DFT results

Compound & System & Method & Remark & log10 of the backward rate constant in s⁻¹, including ZPE correction, at 125 °C & log10 of the backward rate constant in s⁻¹, including ZPE correction, at 400 °C \\
\hline
threefold-coordinated Si with two O and one Ge neighbours near the SiO2/Ge(001) interface & 1.1 Å into the amorphous SiO2 from interface 2, total charge 0, reaction: Si• + NH3 → Si-NH2 + H & r2SCAN + transition-state theory with a kT/h prefactor & one path at one site in one model; the bonds that change differ from those named; the released atom ends up bonded, not free; the products have a lower arrangement; not checked against measurements & 9.6 & 11.2 \\
As dangling bond on an As–As pair whose other back-bonds go to two Ga, near the Al2O3/As-terminated GaAs(001) interface & 1.6 Å into the GaAs from interface 2, the lower As-terminated (001) face of GaAs against Al2O3, total charge 0, reaction: As-H → H in one of that atom's back bonds & HSE06 + transition-state theory with a kT/h prefactor & one path at one site in one model; the bonds that change differ from those named; not checked against measurements & -1.4 & 4.6 \\